Compound  Symmetry  Case  Theory  Remark  Result
GaAlO3  R-3  neutral native Al interstitial, 40-atom cell, from the pure elements  DFT-PBEsol  -  E_f 5.33 eV
Sc2GaN3  I4/mmm  (001) surface, 19.7 Å film  BLYP  -  theoretical minimum direct band gap 0.315 eV
PdAu(11-20) slab  R-3m  7.2 Å film  PET-MAD-S 1.6 (machine-learned potential)  -  surface energy per unit area 1.44 J/m^2
GeSi2C2Sn  P3m1  neutral C vacancy (next to 4 Si), 24-atom cell, from the pure elements  DFT-r2SCAN  -  E_f -0.27 eV
ordered Sn0.25Ge0.75  P3m1  -  DFT-PBEsol  -  unit-cell parameter a 4.154 Å; unit-cell edge length c 6.875 Å; ρ_calc 5.440 g/cm3; ⟨d_NN⟩ 2.514 Å; minimum pair distance r_min (H atoms omitted) 2.472 Å
ordered GaP0.5As0.5  Pm  neutral missing Ga atom (site 6 of 6), 24-atom cell, from the pure elements  PET-OMAD-S (machine-learned potential)  -  E_f 3.85 eV
Si2CGe(100) slab  Pmn21  5.1 Å film  DFT-PBEsol  -  surface energy per unit area 1.39 J/m^2
Ti2N2ClBr  R3m  -  PET-OMat-S+D3(BJ) (machine-learned potential)  without LO-TO splitting  top zone-centre optical mode 605 1/cm
ordered Cd0.5Zn0.5O  P3m1  neutral Zn-on-Cd antisite, 36-atom cell, from the pure elements  DFT-PBEsol  -  E_f -1.06 eV
GaAl3O6  Cm  -  PBE+D3(BJ)  doubtful: it includes the strain energy of another functional's geometry  ΔE_f -2.70 eV/atom
ordered Cd0.5Zn0.5S  -  thin film exposing the (11-20) face, about 8 Å thick (on the ordered crystal's own axes), with Te for the outermost S  DFT-PBEsol  -  E_vac − E_CBM 3.66 eV
In3SbBi2  P3m1  Ge substituting for In (next to 1 Bi and 3 Sb), 8.33% Ge  DFT-PBEsol  -  density of states within about 0.4 eV of the Fermi energy 0.159 states/eV per atom
HfSi2 (hafnium disilicide)  -  thin film exposing the (110) face, about 11 Å thick  DFT-PBE  -  unit-cell parameter a 3.663 Å; b-axis length 7.520 Å; ⟨d_NN⟩ 2.528 Å; vertical height h between the lowest and highest atoms 9.458 Å
MnFeNi(110) slab  I4mm  5.2 Å film  PET-OMat-S (machine-learned potential)  not the ground state  surface energy per unit area 2.31 J/m^2
SiO2 (silicon(IV) oxide)  -  thin film exposing the (110) face, about 11 Å thick, with S for the outermost O  DFT (LDA)  -  E_vac − E_CBM 4.38 eV
Sr2TiMoO6  I4/m  neutral native O interstitial, 30-atom cell  DFT-r2SCAN  doubtful: the average over energy may be far from the value at the Fermi level itself, and can even change the other way  density of states within about 0.4 eV of the Fermi energy 0.281 states/eV per atom